Crystal & Case & Method & Remark & Favored charge state at EF = EV of orthorhombic Hf₀.₅Zr₀.₅O₂ [e] & Preferred charge state with EF at the bottom of the conduction band of orthorhombic Hf₀.₅Zr₀.₅O₂ [e] \\
\hline
O vacancy near the o-Hf₀.₅Zr₀.₅O₂(100)/a-Al₂O₃ interface & 3.9 Å into the amorphous Al2O3 from interface 2, at a site bonded to 3 Al & HSE06 & one site in one model; shallow levels aren't counted; a nearby site is lower; a lower state of another sort isn't counted; includes a wider rearrangement of the stack; a lower structure may be missing & 2 & 0.00 \\
substitutional Si on the Hf site near the interface of orthorhombic Hf₀.₅Zr₀.₅O₂(100) on amorphous SiO₂ & 6.3 Å into the orthorhombic Hf0.5Zr0.5O2 from interface 1, at a site bonded to 7 O & HISS & one site in one model; shallow levels aren't counted & 2 & -2 \\